Task: estimate the HSE06 + spin-orbit coupling result for holes in CaBi4O9 (space group P2/c).
Answer: highest power factor over relaxation time (300 K) 9.6 ×10¹⁰ W/(m K² s), highest power factor over relaxation time (600 K) 17 ×10¹⁰ W/(m K² s) and highest power factor over relaxation time (900 K) 22 ×10¹⁰ W/(m K² s)